First-principles data

| Compound | Space group | Case | Method | Remark | γ_surf [J m⁻²] |
|---|---|---|---|---|---|
| MnFeN₂ | No. 115 | (2 0 1) facet | r2SCAN meta-GGA | - | 1.48 |
| V2WC3 | P63/mmc | (10-11) surface | r2SCAN meta-GGA | - | 3.13 |
| defect chalcopyrite ZnAl₂Te₄ | - | (1 1 0) facet | r2SCAN meta-GGA | may be polar | 0.49 |
| Li₃NiIr₅Zn | No. 38 | (1 0 2) facet, no spin | r2SCAN meta-GGA | - | 1.51 |